Within PBEsol, the (1 1 0) surface plane of PdNiGeSi in Pmm2 (4.6 Å film) is found to have an average nearest-neighbor distance of 2.417 Å, a film thickness t from the outermost nuclear positions of 2.593 Å and a minimum distance between any two atoms of 2.366 Å. A slab cut parallel to the (001) plane of tantalum carbide (about 11 Å thick, with Zr for the outermost Ta) was studied in PBEsol, where its average nearest-neighbor distance equals 2.212 Å, its thickness d from the bottommost to the topmost atom equals 8.951 Å and its nearest-neighbour separation between a substitutional atom and the host film equals 2.207 Å. Within rev-vdW-DF2, a 2D sheet of carbon in Fmmm (2 layers) is found to have an average nearest-neighbor distance of 1.423 Å, a thickness d from the bottommost to the topmost atom of 3.352 Å and an average interlayer distance d of 3.352 Å. The (110) surface of CdO in Fm-3m (11.7 Å film) was studied in PBEsol, where its average nearest-neighbor distance equals 2.288 Å, its film thickness t from the outermost nuclear positions equals 9.773 Å and its minimum distance between any two atoms equals 2.244 Å.